DFT results

Cd4Se3S (space group Pmn21) / HSE06+D3 / E_form -0.7 eV/atom
CuGeAsSe (space group Pca21) / r2SCAN+rVV10 / bulk modulus B 73 GPa
Rh3SnB (space group I4/mcm), (101) surface / DFT (r2SCAN) / specific surface energy 1.8 J/m2
Sn12Au4Ba (space group Im-3), (111) surface / DFT (r2SCAN) / specific surface energy 0.7 J/m2
RbFeF3 (space group Cmmm) / r2SCAN+U / largest atom-resolved magnetic moment 3.49 μ_B / saturation magnetisation μ_0M_s 0.00 T / energy change from FM to the most stable non-FM ordering -37 meV per magnetic atom [experiment: RbFeF3 (Pm-3m): ordered moment 4.6 μB (for Fe); RbFeF3 (phase not stated): saturation moment per atom 0.103 μB (1.46 K, weak spontaneous moment)]
WLi2F6 (space group P-31m), ion: F, by: vacancy, directions: 1 / a search for hops corrected in HSE06 (with a learned potential, which alone relaxed some or all structures) / V_F hopping barrier E_mig for the easiest percolating pathway at the HSE06 level 0.37 eV
AgIrS2 (space group P21/m) / DFT (r2SCAN) / E_form -0.4 eV/atom
Cd8Te7S (space group F-43m) / DFT (r2SCAN) / shear elastic modulus 14 GPa / E 38 GPa
GaCu7 (space group Fm-3m) / DFT (r2SCAN) / calculated VBM–CBM gap 0.0 eV
Sb2SiTe4 (space group R3m) / r2SCAN+rVV10 / atomic volume 30 Å3/atom
Ag2ZnSnS4 (space group I-4) / DFT (r2SCAN) / bulk modulus B 61 GPa
Ni5Cr (space group C2/m), face: (3 1 0) / a learned potential, on slabs that it relaxed and DFT didn't / average surface energy of the equilibrium crystal shape from slabs relaxed with a machine-learned potential rather than DFT 2.64 J/m2 / surface area share of the dominant form in the equilibrium morphology (slabs relaxed by ML potential, not DFT) 27 % / flatness of the equilibrium crystal shape from slabs relaxed with a machine-learning potential rather than DFT 1 / Wulff shape elongation (MLIP-relaxed slabs, no DFT relaxation) 1.01 / Wulff shape sphericity (MLIP-relaxed slabs, no DFT relaxation) 0.95 / area fraction of {310} facets in the Wulff shape (MLIP-relaxed slabs, no DFT relaxation) 26 %
La2SbN (space group P4/nmm) / r2SCAN+rVV10 / atomic volume 27 Å3/atom
rutile SnO2 / a fit to the RPA's screening (on r2SCAN's bands) / range-separation parameter 1.44 Å⁻¹
MoY3O6 (space group R-3) / r2SCAN+U / bulk modulus B 159 GPa
Mo17NiN36 (space group R3m) / DFT (r2SCAN) / net spin moment 0.0 Bohr magnetons per atom
Mn4Fe3Al (space group Pmmm), (001) surface, slab: large / the study of adsorption in BEEF-vdW (on RPBE's structures) / BEEF-vdW ensemble uncertainty in the H adsorption energy 0.09 eV / BEEF-vdW ensemble uncertainty in the S adsorption energy 0.16 eV / BEEF-vdW ensemble uncertainty in the adsorption energy difference between H and S 0.13 eV
Nb2MgO6 (space group Pbcn) / DD-r2SCANH with spin-orbit coupling / E_g^dir − E_g (DD-r2SCANH) 0.00 eV
stannite-type InZn2CuS4 / hybrid DFT (HSE06) / calculated direct band gap 2.05 eV / calculated band-gap energy (incl. SOC) 2.04 eV
NaRu2GeN (space group Cmcm) / DFT (r2SCAN) / net spin moment 0.0 Bohr magnetons per atom
rock-salt ZrN (space group Fm-3m), (100) surface / DFT (r2SCAN) (remark: on (100), C next to Zr, H to N and Zr) / r2SCAN activation energy for dissociation of adsorbed CH4 1.33 eV / r2SCAN E_act for surface dissociation of CH4 (gas-phase initial state) 1.183 eV / E_TS(CH4 dissociation, r²SCAN) 1.18 eV
Ca4Ge2O (space group P21/m) / DFT (r2SCAN) / net spin moment 0.0 Bohr magnetons per atom
In2GeTe (space group I-42d), V_Te^0 / r2SCANh / net magnetic moment of the vacancy supercell relative to the pristine supercell 0.00 μ_B
Cd5TeSe4 (space group P3m1), (10-10) surface / r2SCAN+rVV10 / specific surface energy 0.4 J/m2
Pu2Ni2In (space group P4/mbm) / DFT (r2SCAN) / shear elastic modulus 36 GPa / E 96 GPa
baddeleyite-type TaON, N_i / the study of a defect (r2SCAN, against HSE06's band edges) / energy of formation of the defect with the Fermi energy at the gap centre, in the growth limit that favours it 5.11 eV / interstitial E_f at E_F = E_g/2 (elemental chemical potential) 4.08 eV
Ga15Cu32PdSc16 (space group Im-3m) / DFT (r2SCAN) / atomic volume 14 Å3/atom
Cu2InGaTe2Se2 (space group C2) / HSE06 with spin-orbit coupling / HSE06 direct–fundamental gap difference including SOC 0.00 eV / E_g(HSE06) − E_g(HSE06+SOC) 0.17 eV
AgCuIn2Te4 (space group I-4), (102) surface / r2SCAN+rVV10 / specific surface energy 0.5 J/m2
ZrGeO4 (space group I41/a), (101) surface, slab: large / the study of adsorption in HSE06+D4 (starting from r2SCAN's structures) / E_ads of CO (HSE06+D4) -0.62 eV
FeHg12Mg3S16 (space group I-43m) / r2SCAN+rVV10 / D_calc 6.45 g/cm^3 / formation energy with respect to competing phases 61 meV atom⁻¹ / cohesive energy of the solid 2.62 eV/atom
BeK2Se2 (space group Ibam) / hybrid DFT (HSE06) / calculated direct band gap 3.98 eV